DFT results

crystal & space group & case & functional & volume [Å³/atom] \\
\hline
Ag$_3$AsK$_3$Sb & R3m & - & r²SCAN & 29.4 \\
intermetallic Y$_2$PdMn$_3$Sn$_4$ & P$\bar{4}$m2 & - & HSE12 & 23.5 \\
HfPt2Al & Fm-3m & - & r2SCAN+SOC & 16.5 \\
intermetallic Mg$_4$IrAuIn$_2$ & P$\bar{6}$m2 & - & mBEEF & 19.6 \\
BGa$_4$P$_5$ & R3m & pressure: 3 GPa & HSE06 & 18.1 \\
SrYFe2O5 & P4/mmm & - & r²SCAN & 12.2 \\
intermetallic Ti$_2$MoCu & Fm$\bar{3}$m & - & PBEsol & 14.5 \\
PSnTe$_3$ & R$\bar{3}$ & - & rev-vdW-DF2 & 31.2 \\